Computed values

- h-BN [P6$_3$/mmc, no. 194], $\mathrm{Be_{B}}$–$\mathrm{C_{N}}$ center, at the measured lattice, charge +1, spin 1/2, about Cs symmetry, nucleus: Be with 3 N at 1.67 to 1.88 Å and 1 C at 1.75 Å, part of the defect, 1.67 Å from the atom with the most spin: PBEsol on HSE06 geometries isotropic ⁹Be hyperfine coupling a 2.88 MHz, axial ⁹Be hyperfine coupling b (A∥ = a + 2b) 0.54 MHz, quadrupole coupling eQVzz/h of ⁹Be 0.46 MHz, net spin on the atom (in its Voronoi cell) 0.006 electrons
- 4H-SiC, $\mathrm{Be_{Si}}$–$\mathrm{F_{C}}$ center, 4H polytype, charge 0, spin 1/2, on the hexagonal site of Si and the quasi-cubic site of C, about C1 symmetry, nucleus: Be with 3 C at 1.79 to 1.80 Å, part of the defect, 3.58 Å from the atom with the most spin: hybrid DFT (HSE06) (remark: this charge is never the stable one) isotropic ⁹Be hyperfine coupling a -0.29 MHz, axial ⁹Be hyperfine coupling b (A∥ = a + 2b) -0.39 MHz, quadrupole coupling eQVzz/h of ⁹Be 2.26 MHz, field-gradient asymmetry η 0.01, net spin on the atom (in its Voronoi cell) 0.021 electrons, net p spin on the atom (in its PAW sphere) 0.006 electrons
- wurtzite GaN [P6$_3$mc, no. 186], $\mathrm{As_{N}}$–$\mathrm{Be_{Ga}}$ center, charge 0, spin 1/2, about Cs symmetry, nucleus: Be with 3 N at 1.73 Å and 1 As at 2.28 Å, part of the defect, 2.28 Å from the atom with the most spin: hybrid DFT (HSE06) isotropic ⁹Be hyperfine coupling a 3.13 MHz, axial ⁹Be hyperfine coupling b (A∥ = a + 2b) -1.57 MHz, quadrupole coupling eQVzz/h of ⁹Be 1.62 MHz, field-gradient asymmetry η 0.00, net spin on the atom (in its Voronoi cell) 0.077 electrons, net s spin on the atom (in its PAW sphere) -0.002 electrons
- diamond cubic Si [Fd-3m], interstitial Be, charge +1, spin 1/2, about D3d symmetry, nucleus: Be with 6 Si at 2.29 to 2.30 Å, part of the defect and with the most spin: hybrid DFT (HSE06) isotropic ⁹Be hyperfine coupling a -13.9 MHz, axial ⁹Be hyperfine coupling b (A∥ = a + 2b) -3.92 MHz, quadrupole coupling eQVzz/h of ⁹Be 0.24 MHz, net spin on the atom (in its Voronoi cell) 0.357 electrons, net s spin on the atom (in its PAW sphere) 0.012 electrons, net p spin on the atom (in its PAW sphere) 0.122 electrons